Calculated properties

formula, space group, system, method, remark, result
gas-phase reaction between Hf(N(CH3)2)4 and Si2H6 that forms HfH(N(CH3)2)3 and CH3N(CH3)SiH2SiH3, -, -, ωB97M-V//ωB97X-D3(BJ), not checked against measurements; the saddle lies below the separated products, activation enthalpy at 298 K relative to the separated reactants on the singlet surface 13.4 kJ mol⁻¹
zinc blende gallium arsenide, -, "Au_{Ga}, defect charge of -2", DFT-r2SCAN, -, average Bader charge of 4 As atoms 2.5 Å from the defect center -0.49 e; average Bader charge of 11 Ga atoms 4.0 Å from the defect center 0.66 e
GaAlSb2, P-4m2, "Mn on Al's site, an ordered alloy", DFT-HSE06, -, "d_min(Mn–Sb), q = 0 2.68 angstrom; Δr(Mn) from the lattice site, q = 0 0.01 angstrom; d_min(Mn–Sb), q = -1 2.70 angstrom; Δr(Mn) from the lattice site, q = -1 0.01 angstrom"
amorphous indium gallium oxide with an atomic In:Ga ratio of 1:2, -, "O atom (bonded to 1 In and 2 Ga; 3.14 Å from the defect) at an O vacancy holding one H (charge -1; as H on metal; the missing O was bonded to 1 In and 2 Ga; nearest metals Ga at 1.5 Å, In at 1.6 Å, Ga at 2.3 Å, Ga at 3.3 Å and In at 3.4 Å)", LAK on r2SCAN geometries, "such values missed their lab check; a learned potential made the glass; metals trap two of the electrons, and in HSE06 such forms are almost never as stable as charge +1", NQCC C_Q for ¹⁷O 5.24 MHz
wurtzite AlN, P63mc, "Ir on Al's site, net spin 2 μB at charge 0 and 3 μB at charge -1", DD-r2SCAN, "from an extrapolated curve; such barriers missed their lab check, and real ones can be far lower", "ΔE_b for hole capture, q = -1 (classical, from potential energy curves along the configuration coordinate) 2.16 eV"
bixbyite yttrium oxide, -, "Sb_{Y}, 6-coordinate Y site, mean Y–O bond length 2.28 Å, spin-only moments 0 μB (charge 0) and 1 μB (charge -1), charge 0 in a higher-lying local minimum", DFT-HSE06, one charge is never the lowest (negative U); such energies were too low in their lab check, optical ionization energy (vertical) for electron detrapping from charge -1 2.96 eV
Ru(0001) with a (2×2) O adlayer at quarter-monolayer coverage in hcp hollows, -, "band of the rock of CH3 bonded to C (mixed with the twist of CH2 bonded to C and Zn; the highest in wavenumber of 4 such; one mode per cell) at the reacting site after the step ZnEt2 → ZnEt* + Et*, supercell cross-section 1.0 nm²", r2SCAN+rVV10, such values missed their lab check in r2SCAN+rVV10; the product may have lower forms, harmonic vibrational frequency 1239 cm-1; ω_harm (D in place of H) 972 cm-1
2H-WSe2 (P63/mmc) substitutionally doped with rhenium to 3.2×10²⁰ cm⁻³ (2% of the tungsten sites), -, "bulk layered crystal, periodic array of neutral dopants, at the undoped r2SCAN+rVV10 lattice, site symmetry mm2", r2SCAN+rVV10, "not checked against measurements; another form is close in energy, and other methods may prefer it", mean normal strain (ε_xx + ε_yy + ε_zz)/3 on freeing the cell -0.001 %; c-axis strain ε_c for an unconstrained cell -0.019 %; strain normal to the c axis if the cell were allowed to relax 0.008 %; dopant-induced linear strain normalized to dopant density -0.04 Å³; theoretical E_g(strained) − E_g(unstrained) for the dopant-induced lattice strain alone -0.001 eV